Simulation summary

r2SCAN shifted to the HSE06 gap gives Cs<sub>2</sub>I<sub>4</sub>O<sub>11</sub> [P2<sub>1</sub>/c] a photon energy hν at the 1 per micron onset of direct absorption of 4.42 eV, a calculated absorption edge offset above E<sub>g</sub> of 0.09 eV, a photon energy hν at the 10 per micron onset of direct absorption of 4.63 eV, a direct optical absorption coefficient α at λ = 589 nm of 0.00 per μm and a limiting efficiency of a 0.5-micrometre-thick solar cell based on the direct absorption spectrum of 0.0 %.